DFT results

skutterudite P3Rh, neutral Ar at an interstitial site, supercell of 32 atoms, under rhodium-rich conditions
functional: DFT-HSE06
remark: doubtful: it includes the strain energy of another functional's geometry
energy of formation: 1.36 eV

cubic AuHfNi4 (space group F-43m, cubic), Li at the Ni position, 1 of 16 replaced
functional: r2SCAN+rVV10
density of states N(E) averaged over approximately E_F ± 0.4 eV: 0.666 states/eV per atom

trigonal Al3In3NP5 (space group P3m1, trigonal), Fe at the Al position (site 1 of 3), 1 of 9 replaced
functional: DFT-r2SCAN
substitution energy: 2.12 eV

monoclinic HfS2Se2V (space group Cm, monoclinic), neutral Se monovacancy (next to 1 Hf and 2 V), cell size N_atoms = 36
functional: r2SCAN+D3(BJ)
density of states N(E) averaged over approximately E_F ± 0.4 eV: 0.296 states/eV per atom
degree of spin polarisation around E_F: 90.57 %
total spin moment m_s of the cell: 8 μ_B
maximum site-projected spin moment: 1.662 μ_B

tetragonal HfO8SiZr2 (space group I-4, tetragonal)
functional: MACE-MPA-0 (machine-learned potential)
V/N: 11.0 Å^3/atom

As2S3 (space group C2)
functional: rev-vdW-DF2
density: 3.403 g/cm3
mean NN distance: 2.316 Å
lattice parameter β (conventional cell): 112.9 degrees
average distance between S and its 2 nearest neighbours: 2.326 Å
observed: As2S3 (orpiment, P21/c): density 3.49 g/cm³ (specific gravity)

rhombohedral La4N2O (space group R-3m, rhombohedral), (11-20)-oriented surface, slab thickness = 7.2 Å
functional: vdW-DF-cx
WF: 1.25 eV

monoclinic AgBiNi3Sn2 (space group Cm, monoclinic)
functional: DFT-r2SCAN
shortest nearest-neighbor distance: 2.530 Å

tetragonal CNi2 (space group I4/mcm, tetragonal)
functional: DFT-r2SCAN
V/N: 8.7 Å^3/atom

triclinic AuLaPdSn2 (space group P-1, triclinic), neutral La monovacancy, 30-atom supercell, referenced to the pure elements
functional: DFT-PBEsol
energy of formation: 4.07 eV

trigonal Bi2O6Sr (space group P-31m, trigonal), (11-20)-oriented surface, slab thickness = 5.6 Å
functional: DFT-r2SCAN
electron affinity: 6.10 eV

Co2GaGe (space group Fm-3m), (110) surface, 8.1 Å film
functional: DFT-HSE06
density of states N(E) averaged over approximately E_F ± 0.2 eV: 0.243 states/eV per atom
degree of spin polarisation around E_F: 1.23 %
maximum site-projected spin moment: 1.713 μ_B

monoclinic In2MnS2Se2 (space group Cm, monoclinic), Bi at the Mn position, 1 of 4 replaced
functional: PBEsol+DMFT
largest lasting magnetic moment of any d shell in the paramagnetic regime: 4.354 μ_B
largest instantaneous d-shell magnetic moment: 4.412 μ_B

tetragonal Ca2In2NSr2 (space group I4_1/amd, tetragonal), (110)-oriented surface, slab thickness = 5.5 Å
functional: DFT-HSE06
remark: doubtful: it includes the strain energy of another functional's geometry
γ_surf: 0.82 J/m2

orthorhombic AuCu4Mg3Zn (space group Fmm2, orthorhombic)
functional: DFT-PBEsol
ΔH_f: -0.12 eV per atom

Ta5WRu4 (space group P4/mmm), (101) surface, 9.4 Å film
functional: r2SCAN+SOC
WF: 4.34 eV